According to MS1, HfTiIr6 in Fm-3m has a DOS within ~0.2 eV of EF of 0.719 states/eV per atom.
At the DFT-r2SCAN level, CrCoCuCd intermetallic in P4/nmm (on the lattice of CrCoCuIn) shows a DOS within ~0.2 eV of EF of 0.668 states/eV per atom, an electron spin polarization in an energy window around EF of 39.21 % and a largest atomic spin magnetic moment of 2.939 μB.